Simulation summary

| compound | functional | internuclear separation of the reacting Cu–C bond in the first reactant [angstrom] | first-reactant Mayer bond order for the Cu–C bond that undergoes reaction | q_Hirshfeld(Cu) in the first reactant [e] | r(H-N) for the reacting bond of reactant 2 [angstrom] | Mayer bond order of the reacting H-N bond in the second reactant |
|---|---|---|---|---|---|---|
| gas-phase protolysis Cu(P(CH3)3)Cp + N2H4 → Cu(P(CH3)3)(NH2NH) + CpH | ωB97X-D3(BJ) | 2.22 | 1.34 | 0.28 | 1.02 | 0.99 |